First-principles data

compound  case  theory  remark  stable charge state q at E_F = E_V (amorphous ZrO2) [e]  most stable charge state when E_F lies at the CBM of a-ZrO2 [e]
oxygen interstitial close to the amorphous ZrO2/amorphous Al2O3 interface  interface 2, 1.2 Å into a-Al2O3, bonds to 1 Al + 1 O + 1 Zr (q = 0) and to 2 Al + 1 Zr (q = -2)  DFT-HSE06  one site in one model; shallow levels aren't counted; the defect moves or rebonds away from this site; its depth differs with its charge  0.00  -2